First-principles data

We ran DFT (r2SCAN) on O₇Sn₂Zn₃ in Cmc2₁ and found that its C44 is 80.4 GPa, its C55 is 67.5 GPa and its C66 is 85.3 GPa. When GdNaO₈S₂ in P2₁/m is calculated with DFT (r2SCAN), the C46 is 11.2 GPa. When RhIrAl2 in P4/mmm is calculated with DFT (r2SCAN), the C11 is 374 GPa, the C12 is 162 GPa, the C13 is 166 GPa, the C33 is 367 GPa, the C44 is 132 GPa and the C66 is 134 GPa. We ran DFT (r2SCAN) on LaMgO₆SrTa in Pc and found that its C46 is 1.8 GPa. We ran r2SCAN+U+rVV10 on cesium manganese chloride in R3̄m and found that its C11 is 42.8 GPa, its C12 is 14.7 GPa, its C13 is 13.2 GPa, its C33 is 56.5 GPa, its C44 is 11.3 GPa and its C14 is 0.8 GPa. When IrPdZnIn in Pmmm is calculated with DFT (r2SCAN), the C44 is 80.4 GPa, the C55 is 95.4 GPa and the C66 is 89.1 GPa. When AlBaMg₂ in Cmcm is calculated with DFT (r2SCAN), the C44 is 11.4 GPa, the C55 is 35.5 GPa and the C66 is 17.4 GPa. We ran r2SCAN+rVV10 on AgFO₂ in P2₁ and found that its C46 is -1.2 GPa.